First-principles data

| crystal | symmetry | method | theoretical excess of the least direct gap over the band gap in mBJ [eV] |
|---|---|---|---|
| C2 Mg5 N10 Sn3 | R-3m, rhombohedral | mBJ | 0.00 |